At the PET-MAD-S 1.6 (machine-learned potential) level, Sr5CaAs4 (P-3m1) shows a second-order elastic constant C44 of 30.64 GPa, a ν_H of 0.296, a polycrystalline longitudinal sound velocity of 3.676 km s⁻¹, an aggregate shear-wave velocity V_S of 1.980 km s⁻¹ and a Debye temperature Θ_D from the average sound velocity of 206.3 K.
At the PET-MAD-S 1.6 (machine-learned potential) level, AgAuPdY (I-4m2) shows a second-order elastic constant C44 of 49.41 GPa, a ν_H of 0.369, a polycrystalline longitudinal sound velocity of 3.553 km s⁻¹, an aggregate shear-wave velocity V_S of 1.621 km s⁻¹ and a Debye temperature Θ_D from the average sound velocity of 203.8 K.
According to PET-OMat-S (machine-learned potential), ScLaO2S (P4mm) has a second-order elastic constant C44 of 20.54 GPa, a ν_H of 0.323, a polycrystalline longitudinal sound velocity of 5.589 km s⁻¹, an aggregate shear-wave velocity V_S of 2.857 km s⁻¹ and a Debye temperature Θ_D from the average sound velocity of 359.8 K.
According to PET-MAD-S 1.6 (machine-learned potential), AuScLaSi2 (I-4m2) has a second-order elastic constant C44 of 41.32 GPa, a ν_H of 0.271, a polycrystalline longitudinal sound velocity of 4.535 km s⁻¹, an aggregate shear-wave velocity V_S of 2.543 km s⁻¹ and a Debye temperature Θ_D from the average sound velocity of 306.2 K.
At the PET-MAD-S 1.6 (machine-learned potential) level, LiKGeF6 (P312) shows a second-order elastic constant C44 of 18.03 GPa, a ν_H of 0.280, a polycrystalline longitudinal sound velocity of 4.327 km s⁻¹, an aggregate shear-wave velocity V_S of 2.392 km s⁻¹ and a Debye temperature Θ_D from the average sound velocity of 327.0 K.
According to r2SCAN+D3(BJ), TiAs2O6Br2 (P-3) has a second-order elastic constant C44 of 37.68 GPa and a ν_H of 0.249.
According to DFT (PBEsol), RhInNa2Cl6 (R3) has a second-order elastic constant C44 of 5.40 GPa, a maximum local spin moment of 1.542 μB, a ν_H of 0.289, a polycrystalline longitudinal sound velocity of 3.003 km s⁻¹, an aggregate shear-wave velocity V_S of 1.635 km s⁻¹ and a Debye temperature Θ_D from the average sound velocity of 185.2 K.
At the PET-OMat-S (machine-learned potential) level, Mo4C3 (R3m) shows a second-order elastic constant C44 of 96.26 GPa, a ν_H of 0.323, a polycrystalline longitudinal sound velocity of 6.938 km s⁻¹, an aggregate shear-wave velocity V_S of 3.548 km s⁻¹ and a Debye temperature Θ_D from the average sound velocity of 527.8 K.
According to PET-OMat-S (machine-learned potential), Ga2AlB2As5 (R3m) has a second-order elastic constant C44 of 42.95 GPa, a ν_H of 0.245, a theoretical Vickers hardness (H_v, empirical model) of 7.214 GPa, a polycrystalline longitudinal sound velocity of 5.456 km s⁻¹, an aggregate shear-wave velocity V_S of 3.169 km s⁻¹ and a Debye temperature Θ_D from the average sound velocity of 388.0 K.
According to PET-OMat-S (machine-learned potential), Lu2HfN3 (P-3m1) has a second-order elastic constant C44 of 162.3 GPa, a ν_H of 0.203, a polycrystalline longitudinal sound velocity of 5.789 km s⁻¹, an aggregate shear-wave velocity V_S of 3.535 km s⁻¹ and a Debye temperature Θ_D from the average sound velocity of 498.3 K.
At the SevenNet-0 (machine-learned potential) level, Sr2MgAl (P4mm) shows a second-order elastic constant C44 of 5.94 GPa, a ν_H of 0.301, a polycrystalline longitudinal sound velocity of 3.049 km s⁻¹, an aggregate shear-wave velocity V_S of 1.628 km s⁻¹ and a Debye temperature Θ_D from the average sound velocity of 164.8 K.
At the PET-OMat-S (machine-learned potential) level, V2GeN (P6_3/mmc) shows a second-order elastic constant C44 of 112.1 GPa, a ν_H of 0.285, a polycrystalline longitudinal sound velocity of 6.668 km s⁻¹, an aggregate shear-wave velocity V_S of 3.658 km s⁻¹ and a Debye temperature Θ_D from the average sound velocity of 533.4 K.